Simulation summary

formula & space group & method & harmonic mean of the directional hole effective masses [m_0] \\
\hline
PdCaCl$_{4}$ & I4/mcm, No. 140 & r2SCAN meta-GGA & 2.111 \\